First-principles data

When the reaction O-[C3H9Si]* + GaCl3 → O-GaCl2* + [C3H9Si]Cl at a full inhibitor layer of (dimethylamino)trimethylsilane (bound by SiMe3(NMe2) + H* → SiC3H9* + C2H7N; 2.5 per nm²) on amorphous HfO2 film surface with an areal OH density of 6.7/nm² (A = 1.19 nm², P = 10 Pa) is calculated with transition-state theory on r2SCAN+rVV10 (remark: not checked against measurements; one patch of a glass that a learned potential made; with estimated vibrations), the log10 of the net rate per site in s⁻¹, ignoring competing reactions (150 °C) is -10.4, the log10 of the net rate per site in s⁻¹, ignoring competing reactions (250 °C) is -5.9 and the log10 of the net rate per site in s⁻¹, ignoring competing reactions (350 °C) is -2.9.
We ran transition-state theory on optB88-vdW//r2SCAN+rVV10 on the reaction HfCp(NMe2)3 → Hf(C5H5)(NMe2)2* + NMe2* (HfCp(NMe2)3 = (cyclopentadienyl)tris(dimethylamido)hafnium) at a full inhibitor layer of butanethiol (bound by BuSH → C4H9S* + ½ H2; 6.1 per nm²) on clean (110) surface of tungsten (A = 1.48 nm², P = 10 Pa) (remark: not checked against measurements; from a constrained structure, not a true saddle; the final products' energy is unknown; with estimated vibrations) and found that its log10 of the net rate per site in s⁻¹, ignoring competing reactions (150 °C) is -111.5, its log10 of the net rate per site in s⁻¹, ignoring competing reactions (250 °C) is -91.5 and its log10 of the net rate per site in s⁻¹, ignoring competing reactions (350 °C) is -78.0.
When the reaction Ru(tmm)(CO)3 → Ru(tmm)(CO)2* + CO (Ru(tmm)(CO)3 = tricarbonyl(trimethylenemethane)ruthenium) at a full inhibitor layer of (tert-butyl)(dimethylamino)dimethylsilane (bound by SiMe2(tBu)(NMe2) + H* → SiC6H15* + C2H7N; 0.7 per nm²) on methylated a-SiO2 (SiOCH model) with 2.8 Si-CH3 and 1.4 OH per nm² (A = 1.45 nm², P = 10 Pa) is calculated with transition-state theory on rev-vdW-DF2//r2SCAN+rVV10 (remark: not checked against measurements; a spectator ligand has slipped on or left its metal; from a constrained structure, not a true saddle; one patch of a glass that a learned potential made; the constraint may raise the top; the slab may have a lower form; the true top may be higher; with estimated vibrations), the log10 of the net rate per site in s⁻¹, ignoring competing reactions (150 °C) is -24.9, the log10 of the net rate per site in s⁻¹, ignoring competing reactions (250 °C) is -20.2 and the log10 of the net rate per site in s⁻¹, ignoring competing reactions (350 °C) is -17.0.
When the reaction RuCpEt(CO)2 → Ru(C5H5)Et(CO)* + CO* (RuCpEt(CO)2 = dicarbonyl(cyclopentadienyl)(ethyl)ruthenium) at a full inhibitor layer of acetylacetone (enol) (bound by Hacac → C5H7O2* + ½ H2; 3.4 per nm²), less one molecule per cell, on pristine (100) surface of TiN (A = 1.78 nm², P = 10 Pa) is calculated with transition-state theory on optB88-vdW//r2SCAN+rVV10 (remark: not checked against measurements; an unconfirmed saddle; its electronic state is in doubt; the product can fall back, so it assumes a further step that takes 1 s; with estimated vibrations), the log10 of the net rate per site in s⁻¹, ignoring competing reactions (150 °C) is -24.4, the log10 of the net rate per site in s⁻¹, ignoring competing reactions (250 °C) is -22.9 and the log10 of the net rate per site in s⁻¹, ignoring competing reactions (350 °C) is -21.8.
We ran transition-state theory on r2SCAN+rVV10 on the reaction Ru(chd)(CO)3 → Ru(chd)(CO)2* + CO* (Ru(chd)(CO)3 = tricarbonyl(1,3-cyclohexadiene)ruthenium) at a full inhibitor layer of (dimethylamino)trimethylsilane (bound by SiMe3(NMe2) → SiC5H14N* + ½ H2; 1.9 per nm²) on bare Ru(0001) (1.57 nm² cell, gas at 10 Pa) (remark: not checked against measurements; from a constrained structure, not a true saddle; may include the layer's own decomposition; the inhibitors move aside, over an unknown barrier; the rate leaves out the wait in a deeper state, so may be far too fast; the top may be a constrained point on the way into the layer; with estimated vibrations) and found that its log10 of the net rate per site in s⁻¹, ignoring competing reactions (150 °C) is 4.2.
We ran transition-state theory on rev-vdW-DF2//r2SCAN+rVV10 on the reaction [C4H9S]* + Ru(dmpd)2 → dmpd* + [C4H9S]Ru(dmpd) (Ru(dmpd)2 = bis(2,4-dimethylpentadienyl)ruthenium) at a full inhibitor layer of butanethiol (bound by BuSH → C4H9S* + ½ H2; 6.1 per nm²) on clean (111) surface of copper (A = 1.48 nm², P = 10 Pa) (remark: not checked against measurements; a surface atom is drawn up, over an unknown barrier; an inhibitor lifts off the surface, over an unknown barrier; from a constrained structure, not a true saddle; includes a rearrangement of the surface; the final products' energy is unknown; with estimated vibrations) and found that its log10 of the net rate per site in s⁻¹, ignoring competing reactions (150 °C) is -37.8, its log10 of the net rate per site in s⁻¹, ignoring competing reactions (250 °C) is -30.7 and its log10 of the net rate per site in s⁻¹, ignoring competing reactions (350 °C) is -25.9.
We ran transition-state theory on HSE06-D3(BJ)//r2SCAN+rVV10 on the reaction RuCp2 → Ru(C5H5)* + C5H5* (RuCp2 = bis(cyclopentadienyl)ruthenium) on clean a-Al2O3 surface (A = 1.11 nm², P = 10 Pa) (remark: r2SCAN+rVV10 missed its lab check on sticking probabilities; a lower path may exist; includes a rearrangement of the surface; one patch of a glass that a learned potential made; the product can fall back, so it assumes a further step that takes 1 s) and found that its log10 of the net rate per site in s⁻¹, ignoring competing reactions (150 °C) is -17.3, its log10 of the net rate per site in s⁻¹, ignoring competing reactions (250 °C) is -15.3, its log10 of the net rate per site in s⁻¹, ignoring competing reactions (350 °C) is -14.8 and its log10 of the net rate per site in s⁻¹, ignoring competing reactions (450 °C) is -14.5.
When the reaction [C4H9S]* + InCp → C5H5* + [C4H9S]In (InCp = (cyclopentadienyl)indium) at a full inhibitor layer of butanethiol (bound by BuSH → C4H9S* + ½ H2; 5.9 per nm²), less one molecule per cell, on clean (110) surface of molybdenum (A = 1.54 nm², P = 10 Pa) is calculated with transition-state theory on r2SCAN+rVV10 (remark: not checked against measurements; from a constrained structure, not a true saddle; with estimated vibrations), the log10 of the net rate per site in s⁻¹, ignoring competing reactions (150 °C) is -19.6, the log10 of the net rate per site in s⁻¹, ignoring competing reactions (250 °C) is -14.7 and the log10 of the net rate per site in s⁻¹, ignoring competing reactions (350 °C) is -11.4.